Computed values

Calculations on monoclinic ordered Hf₀.₁₂₅Ti₀.₈₇₅Si in #6 (-3% equibiaxial strain in (001)) with PET-OMat-S (machine-learned potential) yield a volume of 14.8 Å³ per atom.
With MACE-MPA-0 (machine-learned potential), we obtain for monoclinic ordered TiSi₀.₇₅Ge₀.₂₅ in #10 (at a pressure of 10 GPa) a volume of 13.8 Å³ per atom.
Calculations on tetragonal CdZrO₂Se in #123 with DFT (PBEsol) yield a volume of 18.0 Å³ per atom.
With DFT (PBEsol), we obtain for TiTa in P3m1 a volume of 17.4 Å³ per atom.